First-principles data

Crystal & Space group & Case & Method & Remark & Effective mass of electrons [m₀] \\
\hline
Y3In3SeS5 & Cm & - & r²SCAN & doubtful: this method may have relaxed the cell to another structure than the given one & 0.45 \\
MnPbTeO6 & P312 & - & GGA-PBEsol & not the ground state & 0.66 \\
CsRb₃Pd₂Se₄ & Cm & - & vdW-DF-cx & - & 0.74 \\
Sc₂S₂Te & Immm & - & r2SCAN+SOC & - & 0.76 \\
Al2Ga3NP4 & C2 & - & TASK & - & 0.33 \\
AcHO2 & P21/m & - & BEEF-vdW & - & 0.41 \\
K2TlCl3 & Immm & - & HISS & doubtful & 0.59 \\
Cs₂AuAs & Cmcm & - & r²SCAN & - & 0.42 \\
Ga₆Al₂P₄SbAs₃ & Cm & - & r²SCAN & - & 0.12 \\
Ge3C5 & Cm & - & TPSS & - & 0.46 \\
ordered AlP₀.₂₅As₀.₇₅ & P3m1 & - & HSE & - & 0.34 \\
Mg2Cd2STe3 & Cm & - & TASK & - & 0.24 \\
ordered HgSe₀.₅S₀.₅ & P2₁/m & - & mBJ & - & 0.59 \\
Fr₂Te₃ & Cmc2₁ & - & GGA-PBEsol & - & 0.46 \\
InGaSSe & P3m1 & atomically thin sheet, 4-layer-thick film & HISS & - & 0.19 \\
Mg₂MnCl₆ & C2/m & atomically thin sheet, 2-layer-thick film & r2SCAN+rVV10 & - & 1.55 \\
ZnGa4As4S & R3m & - & optB86b-vdW & - & 0.04 \\
SnWMoS₆ & Cm & - & r2SCAN+D3(BJ) & doubtful & 1.05 \\
Cs₂CuMnI₂Cl₄ & Fmmm & - & r²SCAN & - & 0.39 \\
SrCaZr₂O₆ & Pmn2₁ & - & DFT-LDA & - & 0.81 \\
HfZrS₂Se₂ & Pm & atomically thin sheet, 1-layer slab & r2SCAN+D3(BJ) & doubtful & 0.47 \\
Al5GaS6 & Cm & - & TASK & doubtful & 1.02 \\
Sn2O3 & C2/m & sheet, 1 layer & rVV10 & - & 0.85 \\
RbCrVCl₆ & P312 & - & r²SCAN & doubtful & 5.09 \\